First-principles data

- phenakite-type lithium selenate: HSE06 calculated E_gap 6.27 eV